* TiSi2 (Strukturbericht C54), (011) twin boundary, C on Si site, Si replaced by the solute 1.5 Å from the plane of the boundary, one solute every 1.13 nm², axes a, b, c in order of increasing length: r²SCAN (remark: not checked against measurements) segregation energy from its most stable form, off the lattice sites beside an empty Si site, in bulk TiSi2 (negative if bound) -0.14 eV